First-principles data

formula, space group, functional, result
Hf2PtGe2, C2/m, r²SCAN, 4p-projected electron count per Ge site in the occupied bands 3.0; occupied Ge 4p band center relative to the Fermi level -4.23 eV
CuTe5Y6, C2/m, r2SCAN+rVV10, 5p-projected electron count per Te site in the occupied bands 4.6; occupied Te 5p band center relative to the Fermi level -4.17 eV